Calculated properties

formula & space group & system & method & remark & surface formation energy [J m-2] \\
\hline
trigonal Cd$_{2}$HgSe$_{2}$Te(11$\bar{2}$0) & P3m1, No. 156 & thickness t = 4.4 Å & PET-OMAD-S (machine-learned potential) & - & 0.22 \\
rhombohedral SrAu$_{6}$Si(10$\bar{1}$0) & R$\bar{3}$m, No. 166 & thickness t = 5.8 Å & HSE06 & doubtful: it includes the strain energy of another functional's geometry & 0.65 \\
Hf2AsP & R3m & (11-20) surface, 10.9 Å film & mBEEF & doubtful: it includes the strain energy of another functional's geometry & 1.70 \\
Zr2RuGa3 & P63/mmc & (10-10) surface, 13.5 Å film & r2SCAN & - & 1.58 \\
hexagonal TiNb$_{2}$N$_{3}$(11$\bar{2}$0) & P$\bar{6}$m2, No. 187 & thickness t = 8.7 Å & r2SCAN & - & 2.93 \\
orthorhombic NbNi$_{4}$(001) & Imma, No. 74 & thickness t = 18.3 Å & HSE12 & doubtful: it includes the strain energy of another functional's geometry & 2.33 \\
rhombohedral ordered InP$_{0.6}$As$_{0.4}$(11$\bar{2}$0) & R$\bar{3}$m, No. 166 & thickness t = 3.9 Å & BEEF-vdW & doubtful: it includes the strain energy of another functional's geometry & 0.46 \\
tetragonal ZnIn$_{8}$(110) & I4/mmm, No. 139 & thickness t = 14.0 Å & r2SCAN & doubtful: it includes the strain energy of another functional's geometry & 0.29 \\
tetragonal Ti$_{4}$Ru$_{5}$Ge(101) & P4/mmm, No. 123 & thickness t = 9.0 Å & PBEsol & - & 3.03 \\
Sc3Ru2PdIn3 & P-62m & (10-10) surface, 6.6 Å film & PET-OMAD-S (machine-learned potential) & - & 1.46 \\
HfZrMoIr & F-43m & (110) surface, 4.6 Å film & PBEsol & - & 2.30 \\
trigonal AlSiCN(11$\bar{2}$0) & P3m1, No. 156 & thickness t = 7.7 Å & WC & doubtful: it includes the strain energy of another functional's geometry & 2.62 \\
SrPt3Si2 & P63/mmc & (10-10) surface, 3.6 Å film & PBEsol & - & 1.64 \\
orthorhombic TlSbO$_{4}$(100) & Cmmm, No. 65 & thickness t = 13.7 Å & r2SCAN & - & 1.83 \\
Co2Ge3O8 & C2/m & (100) surface, 4.8 Å film & r2SCAN & - & 0.70 \\
InAl4N5 & I-4 & (100) surface, 7.1 Å film & PBEsol+D3 & doubtful: it includes the strain energy of another functional's geometry & 3.86 \\
monoclinic Pd$_{2}$Au$_{2}$AgCu$_{2}$(001) & C2/m, No. 12 & thickness t = 17.7 Å & EAM (force field) & - & 1.58 \\
monoclinic Ir$_{2}$Co$_{2}$NiAl$_{5}$(110) & P2/m, No. 10 & thickness t = 10.6 Å & PET-OMat-S (machine-learned potential) & - & 2.37 \\
monoclinic Sr$_{4}$GaBi(110) & C2/c, No. 15 & thickness t = 15.1 Å & HSE06 & doubtful: it includes the strain energy of another functional's geometry & 0.39 \\
Tl5BiTe4 & C2/m & (110) surface, 8.8 Å film & LDA & doubtful: it includes the strain energy of another functional's geometry & 0.33 \\
tetragonal Nb$_{2}$Ru(001) & I4/mmm, No. 139 & thickness t = 19.1 Å & MACE-MPA-0 (machine-learned potential) & - & 2.38 \\
monoclinic Y$_{2}$Sc$_{5}$N$_{7}$(001) & C2/m, No. 12 & thickness t = 14.3 Å & PET-MAD-S 1.6 (machine-learned potential) & - & 1.92 \\
tetragonal MgAu$_{5}$Cu$_{4}$(101) & P4/mmm, No. 123 & thickness t = 12.4 Å & MS-PBEl & doubtful: it includes the strain energy of another functional's geometry & 1.31 \\
monoclinic Y$_{6}$GaTe$_{5}$(010) & C2/m, No. 12 & thickness t = 19.2 Å & r²SCAN+D3(BJ)-ATM & - & 0.82 \\
SrAuAg & Pnma & (110) surface, 4.0 Å film & HISS & doubtful: it includes the strain energy of another functional's geometry & 0.73 \\
tetragonal ZrPd$_{2}$Ag(110) & P4/mmm, No. 123 & thickness t = 4.8 Å & PBEsol & - & 1.40 \\
orthorhombic PtAu(100) & Cmmm, No. 65 & thickness t = 9.7 Å & HSEsol & doubtful: it includes the strain energy of another functional's geometry & 2.01 \\
orthorhombic Ta$_{6}$RhPt$_{5}$(001) & Immm, No. 71 & thickness t = 17.8 Å & HSE06 & doubtful: it includes the strain energy of another functional's geometry & 2.86 \\
W3MoN4 & Pmn21 & (110) surface, 8.1 Å film & PBEsol & - & 1.92 \\
hexagonal CsPo(11$\bar{2}$0) & P6$_{3}$/mmc, No. 194 & thickness t = 9.3 Å & PBEsol & - & 0.22 \\
monoclinic InGa$_{2}$Al$_{2}$Sb$_{5}$(010) & Cm, No. 8 & thickness t = 8.8 Å & PET-OMAD-S (machine-learned potential) & - & 0.52 \\
orthorhombic Nb$_{2}$W$_{2}$Mo(010) & Fmm2, No. 42 & thickness t = 4.5 Å & PBEsol & - & 2.98 \\